Q: What does DFT-r2SCAN give for LiTaO2(11-20) surface (space group P6_3/mmc) (5.8-Å-thick slab)?
A: The mean distance to the nearest neighbour is 1.958 Å, the distance between the film's outermost nuclei is 4.257 Å and the shortest distance between two atoms is 1.934 Å.

Task: estimate the BEEF-vdW result for S substituting for Se in Cu3AsSe4 (space group I-42m) (1 in 16).
Answer: density of states within about 0.4 eV of the Fermi level 0.383 states/eV per atom